Computed values

Calculations on the Ga_Sn–Ta_Sn pair in tetragonal rutile tin dioxide (charge +1, spin 1/2, about Cs symmetry, nucleus: Sn with 6 O at 2.00 to 2.19 Å, 2.19 Å from the atom with the most spin) with DD-PBE0 on HSE06 geometries (remark: the isotropic part lacks core polarization) yield a ¹¹⁹Sn isotropic hyperfine parameter of 106 MHz and an anisotropic ¹¹⁹Sn hyperfine coupling constant b (A∥ = a + 2b) of 4.75 MHz.